* gaseous Ge(allyl)2, name: bis(allyl)germanium: G0W0@ωB97X-D3(BJ)//ωB97X-D3(BJ) E_B of occupied level 7 (numbered from the HOMO, degenerate levels grouped) 13.5 eV, E_B of occupied level 8 (numbered from the HOMO, degenerate levels grouped) 14.5 eV, E_B of occupied level 9 (numbered from the HOMO, degenerate levels grouped) 14.9 eV, E_B of occupied level 10 (numbered from the HOMO, degenerate levels grouped) 15.5 eV, E_B of occupied level 11 (numbered from the HOMO, degenerate levels grouped) 15.7 eV, E_B of occupied level 12 (numbered from the HOMO, degenerate levels grouped) 16.7 eV
* gaseous SiH3(vinyl), name: vinylsilane: G0W0@ωB97X-D3(BJ)//ωB97X-D3(BJ) E_B of occupied level 7 (numbered from the HOMO, degenerate levels grouped) 19.6 eV
* gaseous As(NMe2)2, name: bis(dimethylamido)arsenic: G0W0@ωB97X-D3(BJ)//ωB97X-D3(BJ) (remark: not checked against measurements) E_B of occupied level 7 (numbered from the HOMO, degenerate levels grouped) 11.1 eV, E_B of occupied level 8 (numbered from the HOMO, degenerate levels grouped) 12.0 eV, E_B of occupied level 9 (numbered from the HOMO, degenerate levels grouped) 13.1 eV, E_B of occupied level 10 (numbered from the HOMO, degenerate levels grouped) 13.9 eV, E_B of occupied level 11 (numbered from the HOMO, degenerate levels grouped) 14.4 eV, E_B of occupied level 12 (numbered from the HOMO, degenerate levels grouped) 14.8 eV
* gaseous IrF3(OH), name: trifluoro(hydroxo)iridium: G0W0@ωB97X-D3(BJ)//ωB97X-D3(BJ) (remark: not checked against measurements) E_B of occupied level 7 (numbered from the HOMO, degenerate levels grouped) 13.7 eV, E_B of occupied level 8 (numbered from the HOMO, degenerate levels grouped) 14.2 eV, E_B of occupied level 9 (numbered from the HOMO, degenerate levels grouped) 14.4 eV, E_B of occupied level 10 (numbered from the HOMO, degenerate levels grouped) 14.9 eV, E_B of occupied level 11 (numbered from the HOMO, degenerate levels grouped) 15.1 eV, E_B of occupied level 12 (numbered from the HOMO, degenerate levels grouped) 15.3 eV
* gaseous ScS, name: scandium monosulfide: G0W0@ωB97X-D3(BJ)//ωB97X-D3(BJ) (remark: not checked against measurements) E_B of occupied level 7 (numbered from the HOMO, degenerate levels grouped) 39.3 eV
* gaseous Si(SiH3)Cl3, name: trichloro(silyl)silane: G0W0@ωB97X-D3(BJ)//ωB97X-D3(BJ) E_B of occupied level 7 (numbered from the HOMO, degenerate levels grouped) 14.8 eV, E_B of occupied level 8 (numbered from the HOMO, degenerate levels grouped) 17.3 eV, E_B of occupied level 9 (numbered from the HOMO, degenerate levels grouped) 19.0 eV
* gaseous Ir(NH2), name: amidoiridium: G0W0@ωB97X-D3(BJ)//ωB97X-D3(BJ) (remark: not checked against measurements) E_B of occupied level 7 (numbered from the HOMO, degenerate levels grouped) 10.3 eV, E_B of occupied level 8 (numbered from the HOMO, degenerate levels grouped) 12.0 eV, E_B of occupied level 9 (numbered from the HOMO, degenerate levels grouped) 14.6 eV, E_B of occupied level 10 (numbered from the HOMO, degenerate levels grouped) 16.9 eV, E_B of occupied level 11 (numbered from the HOMO, degenerate levels grouped) 26.4 eV
* gaseous GaMe(Me-amd), name: (N,N'-dimethylacetamidinato)(methyl)gallium: G0W0@ωB97X-D3(BJ)//ωB97X-D3(BJ) (remark: not checked against measurements) E_B of occupied level 7 (numbered from the HOMO, degenerate levels grouped) 12.3 eV, E_B of occupied level 8 (numbered from the HOMO, degenerate levels grouped) 12.8 eV, E_B of occupied level 9 (numbered from the HOMO, degenerate levels grouped) 13.4 eV, E_B of occupied level 10 (numbered from the HOMO, degenerate levels grouped) 13.7 eV, E_B of occupied level 11 (numbered from the HOMO, degenerate levels grouped) 14.2 eV, E_B of occupied level 12 (numbered from the HOMO, degenerate levels grouped) 14.5 eV